Simulation summary

When P on Al's site in α-Al2O3 (R-3c) (charge -3, spin 1/2, about C1 symmetry, nucleus: O with 3 Al at 1.82 to 1.87 Å and 1 P at 1.87 Å, 1.87 Å from the atom with the most spin) is calculated with DFT-HSE06 (remark: this charge is never the stable one), the ¹⁷O Fermi contact term is -47.6 MHz, the ¹⁷O dipolar hyperfine coupling T (A∥ = a_iso + 2T) is -11.2 MHz, the ¹⁷O quadrupolar coupling constant CQ is 1.53 MHz, the EFG asymmetry parameter η is 0.83, the spin density integrated over the atom's Voronoi cell is 0.076 electrons and the s-orbital spin population in the atom's PAW sphere is 0.005 electrons.

We ran harmonic transition-state theory on optB88-vdW//rev-vdW-DF2 on the surface reaction HCOOH_ads → COOH_ads + H_ads on Mo(110) with 10.7 × 10¹⁴ cm⁻² of preadsorbed F (1.12 nm² cell) (remark: the same calculation in rev-vdW-DF2 missed its lab check on clean surfaces' barriers; the layer has a lower arrangement that the search missed; the barrier may be too high, as the path starts above the reactants' lowest state; the layer rearranges into a higher form than its reference, and a lower one may exist; any barrier to entering the layer is left out) and found that its log10 of the reactive sticking probability at 300 °C, assuming no blocking by the layer is 0.0.

We ran detailed balance with unit sticking on r2SCAN+rVV10//rev-vdW-DF2 on the WO₂I/W(110) adsorption system (remark: the same calculation in rev-vdW-DF2 missed its lab check on binding energies; some starts fell apart, so it may be short-lived) and found that its common logarithm of the desorption rate coefficient k_des in s⁻¹ at 200 °C is -43.1, its common logarithm of the desorption rate coefficient k_des in s⁻¹ at 300 °C is -32.3 and its common logarithm of the desorption rate coefficient k_des in s⁻¹ at 400 °C is -24.8.

When the dissociative (e,2e) reaction of gas-phase CoF(CO) leading to neutral Co(CO) and the F⁺ ion is calculated with ωB97M-V//ωB97X-D3(BJ) (remark: not checked against measurements; spin-contaminated), the thermodynamic threshold (T = 0 K) is 22.96 eV.

When the reaction Ru(chd)(CO)3* + O* → Ru(cyclo[CH2CHCHCHCHCH])(CO)3* + OH* on Ru(10-11) (chd: 1,3-cyclohexadiene) is calculated with optB88-vdW//rev-vdW-DF2 (remark: this method puts whole depositions too far uphill), the reaction energy for separately adsorbed reactants and products is 0.10 eV.

When the (10-10) surface of wurtzite (P63mc) AlN (with water at a chemical potential of -1.0 eV from a free molecule's energy at 0 K, lowest termination found) is calculated with r2SCAN+rVV10 (remark: this method missed its lab check), the surface energy is -0.48 J/m².

When wurtzite Al0.67Sc0.33N with Zn on 4.17% of the cation sites and Si on 4.17% of the cation sites (stress-free, one quasi-random Al28Sc16Si2Zn2N48 cell) is calculated with DFT-r2SCAN (remark: not checked against measurements), the cell parameter a is 3.259 Å and the c lattice parameter is 5.031 Å.

We ran PBE0-D3(BJ) on r2SCAN+rVV10 geometries on one NH3 molecule in amorphous SiO2 (at one cell's bottleneck, in a ring of 12 Si and 12 O atoms, centred 2.2 Å from the nearest atom of the undisturbed glass, closest contact H to O 2.10 Å) (remark: not checked against measurements; a learned potential made the glass; a lower path may be missing) and found that its percolation barrier for permeation through the glass, measured from the free gas is 0.49 eV and its diffusion activation energy ED (maximum along the most favourable pathway through the glass, measured from the most stable site) is 1.20 eV.

We ran LDA on r2SCAN geometries on [100](001) slip in RhSi (P2₁3) (between atomic planes 1.43 Å apart) (remark: not checked against measurements) and found that its unstable SFE with out-of-plane relaxation only is 1883 mJ/m².

When monoclinic Hf₀.₅Zr₀.₅O₂, space group P21/c, doped with scandium (6.25% of cation sites) and containing 1.56% compensating oxygen vacancies (clamped to the polar phase's (001) plane at +2% biaxial strain, in its own lowest orientation, one quasi-random Hf15Zr15Sc2O63 cell) is calculated with DFT (LDA) (remark: not checked against measurements), the energy relative to the polar orthorhombic Pca2_1 film is -76.3 meV per formula unit.

When an isolated neutral Tc–Cd atom pair (lowest electronic state found, relative to the separate atoms) is calculated with scalar-relativistic ωB97M-V (remark: not checked against measurements), the E_int at R = 2.4 Å is 0.472 eV and the E_int at R = 2.6 Å is 0.021 eV.

When monoclinic (P21/c) Hf0.5Zr0.5O2 with Ga on 12.5% of the cation sites and compensating vacancies on 3.12% of the O sites (clamped to the polar phase's (001) plane at +2% biaxial strain, in its own lowest orientation, one quasi-random Hf14Zr14Ga4O62 cell) is calculated with DFT-r2SCAN (remark: not checked against measurements), the calculated bandgap (counting any defect levels) is 4.2 eV.

When an O atom (bonded to 2 In and 1 Zn; 3.64 Å from the defect) at an O vacancy (charge 0; the missing O was bonded to 1 In and 2 Zn; nearest metals Zn at 1.6 Å, In at 1.8 Å, Zn at 2.1 Å, Zn at 3.8 Å and In at 4.0 Å) in InGaZnO₄ in a low-density amorphous state at 5.24 g/cm³ is calculated with DFT-r2SCAN (remark: not checked against measurements; a learned potential made the glass; with the core hole its sign may differ), the initial-state O 1s core-level binding energy shift relative to the O average in the defect-free film is -0.88 eV and the O 1s BE shift (initial state only, same atom, defective minus pristine) is -0.04 eV.

We ran RPBE on adsorbed Ta cluster of size n = 4 on Co(0001) (unreacted with the surface) (remark: the same calculation in r2SCAN+rVV10 missed its lab check) and found that its energy of the heaped or upright form less the flat-lying form is 0.74 eV.

When an unsupported (100) film with a thickness of 1.37 nm, made of ZrN (Fm3̄m) (6 atomic layers) is calculated with PBEsol + non-self-consistent spin-orbit coupling on rescaled r2SCAN geometries, the electronic density of states at the Fermi energy, N(EF) is 0.270 states/(eV atom).

We ran DFT-r2SCAN on N on O's site in amorphous Ga-Zn oxide (Ga:Zn = 1:2) (charge 0, with N bonded to Ga at 1.91 Å, Zn at 1.95 Å, Zn at 2.04 Å, Zn at 2.10 Å) (remark: a learned potential made the glass) and found that its Bader charge on that N atom is -1.21 e.

When the gas-phase reaction SiMe3(NEt2) → SiMe3(NHEt) + C2H4 is calculated with transition-state theory on PBE0-D3(BJ) (remark: not checked against measurements), the log10 k∞ (s⁻¹) at 200 °C is -17.2, the log10 k∞ (s⁻¹) at 300 °C is -11.9 and the log10 k∞ (s⁻¹) at 400 °C is -8.1.

When gadolinium- and cerium-doped Pca2_1 Hf₀.₅Zr₀.₅O₂ with the two dopants on 12.5% and 6.25% of the cation sites respectively and 3.12% of the O sites vacant for charge compensation (stress-free, one quasi-random Hf13Zr13Gd4Ce2O62 cell) is calculated with r2SCAN+rVV10 (remark: the polar phase is strongly distorted; a more distorted form of the stress-free polar phase is lower), the effective coordination number of cerium is 7.2, the average bond length of Ce is 2.296 Å, the effective coordination number of oxygen is 3.3 and the average bond length of O is 2.160 Å.

When an unsupported (100) film with a thickness of 0.4 nm, made of Al (Fm3̄m) (2 atomic layers, 300 K, current along [011]) is calculated with DFT-r2SCAN (remark: not checked against measurements), the ballistic conductance normalised to width is 8.59 G₀/nm, the Sharvin conductance per unit area is 1.67 ×10¹⁵ S/m², the ballistic conductance per unit area relative to bulk is 1.22 and the bulk-normalized conductivity (CRTA, same τ as bulk) is 1.10.

We ran B2GP-PLYP-D3(BJ)//ωB97X-D3(BJ) on the gas-phase dissociative ionization e⁻ + Si(CH2SiMe3)F3 → SiF3⁺ + CH2SiMe3 + 2 e⁻ (remark: not checked against measurements) and found that its thermodynamic threshold (T = 0 K) is 13.46 eV.

We ran DD-PBE0 on HSE06 geometries on In on Si's site next to interstitial C in diamond cubic Si (Fd-3m) (charge 0, spin 1/2, about Cs symmetry, nucleus: Si with 4 Si at 2.33 to 2.36 Å, 3.41 Å from the atom with the most spin, mean of 2 alike) (remark: sensitive to the k-mesh; the isotropic part lacks core polarization) and found that its isotropic HFCC of ²⁹Si is -24.4 MHz and its ²⁹Si anisotropic hyperfine parameter b (with A∥ = a + 2b) is -5.57 MHz.

We ran r2SCAN+rVV10 on the 180-degree domain wall lying in (100) in ferroelectric Pca21 HfO₂ (with the tetragonal pattern kept and the polar layers in register, at -3% biaxial strain across the polar axis) (remark: not checked against measurements) and found that its EDW is 349.5 mJ/m², its Eb for whole-wall migration by one step, oxygen staying within its cation tetrahedron is 70.9 mJ/m², its threshold field Eth for barrierless rigid DW displacement at 0 K, O ions remaining in their cation tetrahedra is 7.9 MV/cm, its difference in polarization between the two sides of the wall, O staying in its cation tetrahedron is 126.9 μC/cm² and its interfacial expansion normal to the DW is 0 pm.

We ran transition-state theory on optB88-vdW//r2SCAN+rVV10 (no better than guessing on published processes) on the initial uptake of bis(cyclopentadienyl)ruthenium after the inhibitor butanethiol (100 Pa; a full layer wherever it stays) on clean TiN(100) versus NH₂/NH-terminated amorphous Si₃N₄ (4.3 and 4.3 nm⁻², respectively) (precursor at 10 Pa) (remark: r2SCAN+rVV10 missed its lab check on sticking probabilities; first steps on ideal surfaces, not a film's selectivity; one patch of a glass that a learned potential made; the slab has a lower form; this approach missed its lab check on selectivity; uptake on TiN(100) is rough) and found that its log10(rate on TiN(100) / rate on Si₃N₄) at 150 °C is -45.6, its log10(rate on TiN(100) / rate on Si₃N₄) at 250 °C is -36.7 and its log10(rate on TiN(100) / rate on Si₃N₄) at 350 °C is -30.6.

When F at a subsurface interstitial site of the Al/Rh-terminated RhAl(110) surface (1.3 F atoms/nm², most stable site 2.15 to 4.3 Å deep) is calculated with rev-vdW-DF2 (remark: this method missed its lab check on pure metals; reference state: has an imaginary mode, so a lower structure may lie near), the relative energy (on-surface fluorine taken as zero) is 4.52 eV.

When the Pt_n cluster (n = 6) on a clean wurtzite ZnO(101̄0) slab (unreacted with the surface) is calculated with rev-vdW-DF2 (remark: the same calculation in r2SCAN+rVV10 missed its lab check; rests on an intact structure that is metastable against reacting with the surface), the energy of the heaped or upright form less the flat-lying form is -0.56 eV.

When Ta-site Ni (Ni_Ta) in Ta₃N₅ (Cmcm) (on the 8f site with 6 N neighbours at a mean 2.09 Å, with the pure elements as reservoirs) is calculated with r2SCAN with HSE06 band edges (remark: not checked against measurements), the formation energy (EF = Eg/2) is 6.89 eV and the favored charge state for the Fermi level at the gap center is -2 e.

When inward diffusion of C at the Pd(100) surface (1.6 C atoms/nm², from its most stable site on the surface to that up to 2.15 Å deep) is calculated with r2SCAN+rVV10 on rescaled rev-vdW-DF2 geometries, the overall ΔE‡ (no ZPE correction) is 1.43 eV.

When an O atom (bonded to 1 In and 2 Ga; 3.11 Å from the defect) at an O vacancy (charge 0; the missing O was bonded to 1 In, 1 Ga and 1 Zn; nearest metals Ga at 1.5 Å, In at 1.7 Å, Zn at 2.0 Å, Ga at 3.1 Å and Zn at 3.5 Å) in amorphous In-Ga-Zn oxide (In:Ga:Zn = 2:1:1) is calculated with HSE06 on r2SCAN geometries (remark: such values missed their lab check; a learned potential made the glass), the ¹⁷O quadrupole coupling C_Q (eQV_zz/h) is 4.27 MHz.

When a free-standing (101) film of 6 cation layers cut from tetragonal (P42/nmc) Hf0.5Zr0.5O2 (indexed on a 3.6 × 3.6 × 5.2 Å cell, Hf and Zr in alternate planes, with 2 H2O taken up on each face per 45 Å² cell) is calculated with r2SCAN+rVV10 (remark: not checked against measurements), the diagonal component of the surface stress tensor along the 7.16 Å cell edge (tension positive) is 2.68 N/m, the surface stress τ transverse to the 7.16 Å unit-cell edge (τ > 0 tensile) is 3.44 N/m and the absolute shear surface stress along the 7.16 Å lattice vector is 0.27 N/m.

When the gas-phase dissociative electron attachment e⁻ + AlCl(NMe3) → Al(NMe3) + Cl⁻ is calculated with PBE0-D3(BJ)//ωB97X-D3(BJ) (remark: not checked against measurements), the thermodynamic threshold (T = 0 K) is 1.53 eV.

We ran r2SCAN+rVV10 on the reaction [C4H9O3P]H* + Ru(EtCp)2 → [C4H9O3P]Ru(EtCp)* + EtCpH (Ru(EtCp)2 = bis(ethylcyclopentadienyl)ruthenium) at a full inhibitor layer of butylphosphonic acid (bound by BuPO3H2 + OH* → PC4H10O3* + H2O; 1.4 per nm²) on model native oxide of W: a-WO₃, 4.1 OH nm⁻² (1.46 nm² cell) (remark: not checked against measurements; may be too low, as electrons probably enter the slab's coarsely sampled conduction band; one patch of a glass that a learned potential made) and found that its transition-state energy relative to the separated reactants is 1.55 eV, its reaction energy to the adsorbed products, relative to the separated reactants is 0.62 eV and its net reaction energy with reactants and products at infinite separation is 1.77 eV.

When tetragonal (P42/nmc) ZrO2 with Ti on 12.5% of the cation sites (clamped to the polar phase's (111) plane at -2% biaxial strain, in its own lowest orientation, one quasi-random Zr28Ti4O64 cell) is calculated with DFT-PBEsol (remark: the same calculation in r2SCAN+rVV10 missed its lab check; the tetragonal cell is distorted, and is tetragonal only on average), the mean static k value at fixed strain is 50.3, the out-of-plane static permittivity at fixed strain, fourfold axis about 55° from the film normal is 52.7, the minimum principal static dielectric constant (clamped, constant strain) is 21.6, the intermediate principal static dielectric constant at constant strain is 55.3 and the highest principal component of the static clamped-strain permittivity is 74.0.